Compound, Symmetry, Case, Functional, Remark, Result
Ti2InN MAX phase, -, interstitial S, DFT (r2SCAN), -, change in cell volume induced by one extra sulfur atom 29.8 Å³; net spin moment change of the simulation cell after inserting one sulfur atom 0.00 μB
Sc3Zr5N8, No. 166, interstitial S, DFT (r2SCAN), with one N atom pushed out of its site, change in cell volume induced by one extra sulfur atom 23.7 Å³
ZnIn2GeN4, No. 121, interstitial S, DFT (r2SCAN), -, change in cell volume induced by one extra sulfur atom 20.4 Å³; net spin moment change of the simulation cell after inserting one sulfur atom 0.00 μB
Ti3MoC3, Cmcm, interstitial S, DFT (r2SCAN), with one C atom pushed out of its site, change in cell volume induced by one extra sulfur atom 14.6 Å³
Sc5SiS4, No. 87, S self-interstitial, DFT (r2SCAN), -, change in cell volume induced by one extra sulfur atom 30.1 Å³; net spin moment change of the simulation cell after inserting one sulfur atom 0.00 μB
Hf3GaC, No. 63, interstitial S, DFT (r2SCAN), with one C atom pushed out of its site, change in cell volume induced by one extra sulfur atom 15.4 Å³
Ca4Pd3Cu, No. 25, interstitial S, DFT (r2SCAN), with one Cu atom pushed out of its site, change in cell volume induced by one extra sulfur atom 7.5 Å³